{"formula": "potassium gallium telluride KGaTe2", "sg": "Cccm, #66", "xc": "r2SCAN", "ΔHf [eV/atom]": -0.78}